Computed values

With transition-state theory on optB88-vdW//r²SCAN+rVV10, we obtain for the reaction HfCp(OMe)3 → C8H13HfO3* + H* (by C-H scission; HfCp(OMe)3 = (cyclopentadienyl)trimethoxohafnium) at a full inhibitor layer of aniline (bound by aniline → C6H6N* + ½ H2; 2.0 per nm²), less one molecule per cell, on clean W(110) (1.48 nm² supercell, gas pressure 10 Pa) (remark: not checked against measurements; with estimated vibrations) an Arrhenius activation energy Ea with the adsorbed state as initial state, T = 250 °C of 0.72 eV, a log10(k/s⁻¹) from the adsorbed state at 250 °C of 6.1, a log10 of the rate constant of the reverse reaction in s⁻¹ at 250 °C of 3.4 and a log10 γ (γ = reaction probability per collision) at 250 °C of 0.0.
Calculations on the reaction HfCp(NMe2)3 → Hf(C5H5)(NMe2)2* + NMe2* (opening one of the surface's Si-O bonds; HfCp(NMe2)3 = (cyclopentadienyl)tris(dimethylamido)hafnium) on Si-CH3-terminated amorphous SiO2 (4.1 groups per nm²) (1.45 nm² supercell, gas pressure 10 Pa) with transition-state theory on optB88-vdW//r²SCAN+rVV10 (remark: r2SCAN+rVV10 missed its lab check on sticking probabilities; an unconfirmed saddle; may include the release of crowding strain; one patch of a glass that a learned potential made; the slab may have a lower form; with estimated vibrations) yield an Arrhenius activation energy Ea with the adsorbed state as initial state, T = 250 °C of 1.20 eV, a log10(k/s⁻¹) from the adsorbed state at 250 °C of 0.4, a log10 of the rate constant of the reverse reaction in s⁻¹ at 250 °C of 5.3 and a log10 of the forward rate per site in s⁻¹ at 250 °C, ignoring the reverse reaction of -5.1.
With transition-state theory on ωB97M-V//r²SCAN+rVV10, we obtain for the reaction O-H* + BuCHCH2 → O-(BuCHCH2·H)* (BuCHCH2 = 1-hexene) on amorphous Al2O3 with 7.2 OH per nm² (1.11 nm² cell, gas at 10 Pa) (remark: r2SCAN+rVV10 missed its lab check on sticking probabilities; one patch of a glass that a learned potential made; the slab has a lower form) an Arrhenius activation energy Ea with the adsorbed state as initial state, T = 250 °C of 1.71 eV, a log10(k/s⁻¹) from the adsorbed state at 250 °C of -6.0, a log10 of the rate constant of the reverse reaction in s⁻¹ at 250 °C of -5.1 and a log10 of the forward rate per site in s⁻¹ at 250 °C, ignoring the reverse reaction of -11.9.
Calculations on the reaction HfCp(NMe2)3 → Hf(C5H5)(NMe2)2* + NMe2* (HfCp(NMe2)3 = (cyclopentadienyl)tris(dimethylamido)hafnium) at a full inhibitor layer of 1-octanethiol (bound by OctSH → C8H17S* + ½ H2; 6.1 per nm²) on clean Cu(111) (1.48 nm² supercell, gas pressure 10 Pa) with transition-state theory on optB88-vdW//r²SCAN+rVV10 (remark: not checked against measurements; a surface atom is drawn up, over an unknown barrier; from a constrained structure, not a true saddle; its electronic state is in doubt; with estimated vibrations) yield an Arrhenius activation energy Ea with the adsorbed state as initial state, T = 250 °C of 4.21 eV, a log10(k/s⁻¹) from the adsorbed state at 250 °C of -30.8 and a log10 γ (γ = reaction probability per collision) at 250 °C of -44.1.
Calculations on the reaction Ru(EtCp)2 → C14H17Ru* + H* (by C-H scission, and then H2O leaves to the gas; Ru(EtCp)2 = bis(ethylcyclopentadienyl)ruthenium) at a full inhibitor layer of acetylacetone (enol) (bound by Hacac + OH* → C5H7O2* + H2O; 2.8 per nm²) on Cu2O(100) surface bearing 5.6 bridging OH groups per nm², representing the native oxide of copper (1.43 nm² supercell, gas pressure 10 Pa) with transition-state theory on optB88-vdW//r²SCAN+rVV10 (remark: not checked against measurements; with estimated vibrations) yield an Arrhenius activation energy Ea with the adsorbed state as initial state, T = 250 °C of 2.79 eV, a log10(k/s⁻¹) from the adsorbed state at 250 °C of -12.8, a log10 of the rate constant of the reverse reaction in s⁻¹ at 250 °C of 7.9, an activation energy from the local Arrhenius slope for gaseous product desorption at 250 °C of 1.45 eV, a 250 °C desorption rate constant of the gaseous product, as log10(k/s⁻¹) of 2.5 and a log10 of the forward rate per site in s⁻¹ at 250 °C, ignoring the reverse reaction of -20.0.
With transition-state theory on r²SCAN+rVV10, we obtain for the reaction MoCp2H2 → MoH(C5H5)2* + H* (MoCp2H2 = bis(cyclopentadienyl)dihydridomolybdenum) on amorphous MoO3 with 4.1 OH per nm² (a model of molybdenum's native oxide) (1.46 nm² cell, gas at 10 Pa) (remark: this method missed its lab check on sticking probabilities; one patch of a glass that a learned potential made; the path was followed in a higher electronic state; with estimated vibrations) an Arrhenius activation energy Ea with the adsorbed state as initial state, T = 250 °C of 1.30 eV, a log10 of the first-order pre-exponential factor for reaction of the adsorbed species in s⁻¹ at 250 °C of 13.8, a log10(k/s⁻¹) from the adsorbed state at 250 °C of 1.3, a log10 of the rate constant of the reverse reaction in s⁻¹ at 250 °C of 11.8 and a log10 of the forward rate per site in s⁻¹ at 250 °C, ignoring the reverse reaction of 1.3.
With transition-state theory on rev-vdW-DF2//r²SCAN+rVV10, we obtain for the reaction Mo(C6H6)2 → C12H11Mo* + H* (by C-H scission) at a full inhibitor layer of butanethiol (bound by BuSH → C4H9S* + ½ H2; 5.9 per nm²) on clean Mo(110) (1.54 nm² supercell, gas pressure 10 Pa) (remark: not checked against measurements; from a constrained structure, not a true saddle; the inhibitors move aside, over an unknown barrier; with estimated vibrations) an Arrhenius activation energy Ea with the adsorbed state as initial state, T = 250 °C of 6.63 eV and a log10(k/s⁻¹) from the adsorbed state at 250 °C of -52.1.
With transition-state theory on rev-vdW-DF2//r²SCAN+rVV10, we obtain for the reaction HfCl4 → HfCl3* + Cl* at a full inhibitor layer of bis(dimethylamino)dimethylsilane (bound by SiMe2(NMe2)2 → SiC6H17N2* + ½ H2; 1.9 per nm²) on clean Ru(0001) (1.57 nm² supercell, gas pressure 10 Pa) (remark: not checked against measurements; an unconfirmed saddle; the inhibitors move aside, over an unknown barrier; with estimated vibrations) an Arrhenius activation energy Ea with the adsorbed state as initial state, T = 250 °C of 0.37 eV, a log10(k/s⁻¹) from the adsorbed state at 250 °C of 9.6, a log10 of the rate constant of the reverse reaction in s⁻¹ at 250 °C of 4.9 and a log10 of the forward rate per site in s⁻¹ at 250 °C, ignoring the reverse reaction of 1.6.
Calculations on the reaction Ru(chd)(CO)3 → Ru(chd)(CO)2* + CO (Ru(chd)(CO)3 = tricarbonyl(1,3-cyclohexadiene)ruthenium) on O-covered TiN(111) (1 ML O in the sites the next N layer would occupy), 1/3 of the O carrying H (0.93 nm² supercell, gas pressure 10 Pa) with transition-state theory on rev-vdW-DF2//r²SCAN+rVV10 (remark: this method missed its lab check on sticking probabilities) yield an Arrhenius activation energy Ea with the adsorbed state as initial state, T = 250 °C of 1.64 eV, a log10(k/s⁻¹) from the adsorbed state at 250 °C of -1.2, a log10 of the rate constant of the reverse reaction in s⁻¹ at 250 °C of 8.6 and a log10 γ (γ = reaction probability per collision) at 250 °C of -13.3.
With transition-state theory on r²SCAN+rVV10, we obtain for the reaction O-H* + HfCp2Cl2 → O-Hf(C5H5)2Cl* + HCl (HfCp2Cl2 = dichlorobis(cyclopentadienyl)hafnium) on amorphous HfO2 with 6.7 OH per nm² (1.19 nm² cell, gas at 10 Pa) (remark: this method missed its lab check on sticking probabilities; one patch of a glass that a learned potential made) an Arrhenius activation energy Ea with the adsorbed state as initial state, T = 250 °C of 0.69 eV, a log10 of the first-order pre-exponential factor for reaction of the adsorbed species in s⁻¹ at 250 °C of 13.4, a log10(k/s⁻¹) from the adsorbed state at 250 °C of 6.7, a log10 of the rate constant of the reverse reaction in s⁻¹ at 250 °C of 11.2 and a log10 γ (γ = reaction probability per collision) at 250 °C of -0.1.
Calculations on the reaction N-H* + HfCp2Cl2 → N-Hf(C5H5)2Cl* + HCl (HfCp2Cl2 = dichlorobis(cyclopentadienyl)hafnium) on a-Si3N4 slab terminated by NH2 (4.3 nm⁻²) and NH (4.3 nm⁻²) (1.16 nm² supercell, gas pressure 10 Pa) with transition-state theory on rev-vdW-DF2//r²SCAN+rVV10 (remark: this method missed its lab check on sticking probabilities; its edge-sharing tetrahedra may be unusually reactive; one patch of a glass that a learned potential made; the adsorbed and transition states count from slightly different forms of the surface; the slab has a lower form) yield an Arrhenius activation energy Ea with the adsorbed state as initial state, T = 250 °C of 0.82 eV and a log10(k/s⁻¹) from the adsorbed state at 250 °C of 3.6.
Calculations on the reaction [C4H9O3P]H* + Hf(NMe2)4 → [C4H9O3P]Hf(NMe2)3* + HNMe2 (Hf(NMe2)4 = tetrakis(dimethylamido)hafnium) at a full inhibitor layer of butylphosphonic acid (bound by BuPO3H2 + H* → PC4H10O3* + H2; 5.1 per nm²), less one molecule per cell, on Si(100)-(2×1) with two H per dimer, one on each dimer atom (1.18 nm² supercell, gas pressure 10 Pa) with transition-state theory on HSE06-D3(BJ)//r²SCAN+rVV10 (remark: not checked against measurements; with estimated vibrations) yield an Arrhenius activation energy Ea with the adsorbed state as initial state, T = 250 °C of 1.50 eV, a log10(k/s⁻¹) from the adsorbed state at 250 °C of -5.2, a log10 of the rate constant of the reverse reaction in s⁻¹ at 250 °C of 5.4 and a log10 γ (γ = reaction probability per collision) at 250 °C of -18.7.
Calculations on the reaction [C6H6N]* + Ru(tmm)(CO)3 → [C6H6N]Ru(tmm)(CO)2* + CO (Ru(tmm)(CO)3 = tricarbonyl(trimethylenemethane)ruthenium) at a full inhibitor layer of aniline (bound by aniline + OH* → C6H6N* + H2O; 3.9 per nm²) on OH-terminated amorphous Ta2O5 (4.7 OH nm⁻²) (1.27 nm² supercell, gas pressure 10 Pa) with transition-state theory on rev-vdW-DF2//r²SCAN+rVV10 (remark: not checked against measurements; one patch of a glass that a learned potential made; the slab has a lower form; with estimated vibrations) yield an Arrhenius activation energy Ea with the adsorbed state as initial state, T = 250 °C of 2.57 eV, a log10(k/s⁻¹) from the adsorbed state at 250 °C of -12.0, a log10 of the rate constant of the reverse reaction in s⁻¹ at 250 °C of 12.2 and a log10 γ (γ = reaction probability per collision) at 250 °C of -26.2.
With transition-state theory on rev-vdW-DF2//r²SCAN+rVV10, we obtain for the reaction NH2* + BuSH → SBu* + NH3 (BuSH = butanethiol) on a-Si2N2O with mixed termination (1.7 NH2 + 3.4 OH + 3.4 NH per nm²) (1.18 nm² supercell, gas pressure 10 Pa) (remark: this method missed its lab check on sticking probabilities; its edge-sharing tetrahedra may be unusually reactive; one patch of a glass that a learned potential made; the slab has a lower form) an Arrhenius activation energy Ea with the adsorbed state as initial state, T = 250 °C of 1.19 eV, a log10(k/s⁻¹) from the adsorbed state at 250 °C of 0.1, a log10 of the rate constant of the reverse reaction in s⁻¹ at 250 °C of 3.6 and a log10 γ (γ = reaction probability per collision) at 250 °C of -11.5.